Simulation summary

| formula | case | method | ionization potential [eV] |
|---|---|---|---|
| CuCl | nanosheet | HSE06 hybrid DFT | 6.70 |